[r²SCAN] amorphous In-Zn-O with In:Zn = 2:1, O atom (bonded to 3 In; 2.44 Å from the defect) at an O vacancy holding one H (charge -1; as H on metal; the missing O was bonded to 2 In and 2 Zn; nearest metals Zn at 1.8 Å, In at 1.8 Å, Zn at 2.3 Å, In at 2.3 Å and Zn at 3.3 Å) (remark: such values missed their lab check; a learned potential made the glass; the structure isn't a minimum in HSE06; it may ionize in a larger cell; metals trap two of the electrons, and in HSE06 such forms are almost never as stable as charge +1): ¹⁷O quadrupole coupling constant (C_Q) = 4.04 MHz, quadrupolar asymmetry parameter ηQ = 0.44
[r²SCAN] H diffusion along the Σ5 (001) twist grain boundary in fcc Ir (remark: this method missed its lab check): segregation energy referenced to the solute's lowest-energy site in bulk Ir (negative values favor segregation) = -0.73 eV